Computed values

DFT-r2SCAN run on orthorhombic BiMg2O2(PO4) (space group Pnma, No. 62) finished: single-axis rms displacement u_rms (Bi, 0 K) = 0.031 Å, single-axis rms displacement u_rms (Mg, 0 K) = 0.050 Å, single-axis rms displacement u_rms (P, 0 K) = 0.041 Å, single-axis rms displacement u_rms (O, 0 K) = 0.060 Å